Computed values

Within SCAN, trigonal InBNP (P3m1) is found to have a lowest zone-centre optic mode frequency (negative when imaginary) of 94.91 cm-1.
ThRu2Sn2 (I4/mmm) was studied in PET-OMat-S (machine-learned potential), where its lowest zone-centre optic mode frequency (negative when imaginary) equals 23.31 cm-1.
trigonal CoRuCu (P3m1) was studied in MACE-MPA-0 (machine-learned potential), where its lowest zone-centre optic mode frequency (negative when imaginary) equals 105.5 cm-1.
NaLiCl2 (P4/mmm) was studied in LDA, where its lowest zone-centre optic mode frequency (negative when imaginary) equals 83.32 cm-1.
rhombohedral ScInN$_2$ (R$\bar{3}$m) (-1% biaxial strain in the (0001) plane) was studied in PBEsol, where its lowest zone-centre optic mode frequency (negative when imaginary) equals 104.7 cm-1.
Ba3SrO2Cl4 (Cm) was studied in MACE-MPA-0 (machine-learned potential), where its lowest zone-centre optic mode frequency (negative when imaginary) equals -51.32 cm-1.
tetragonal SrCaPb$_2$O$_6$ (P4/mmm) was studied in SevenNet-l3i5+D3(BJ) (machine-learned potential), where its lowest zone-centre optic mode frequency (negative when imaginary) equals -228.0 cm-1.
Pt4AgAuIn2 (P4/mmm) was studied in PET-OMat-S (machine-learned potential), where its lowest zone-centre optic mode frequency (negative when imaginary) equals 61.30 cm-1.
Within r2SCAN, wurtzite SiGe (P63mc) (-2.4% uniaxial strain along [0001]) is found to have a lowest zone-centre optic mode frequency (negative when imaginary) of 70.63 cm-1.
A two-dimensional crystal of GaS (on the lattice of GaSe) was studied in LDA, where its lowest zone-centre optic mode frequency (negative when imaginary) equals 68.07 cm-1.
Within PET-OMat-S (machine-learned potential), rhombohedral Sn$_2$SSe (R$\bar{3}$m) (on the lattice of Pb2SSe) is found to have a lowest zone-centre optic mode frequency (negative when imaginary) of -80.94 cm-1.
Within PBEsol, hexagonal Ti$_2$NBr (P$\bar{6}$m2) is found to have a lowest zone-centre optic mode frequency (negative when imaginary) of 164.8 cm-1.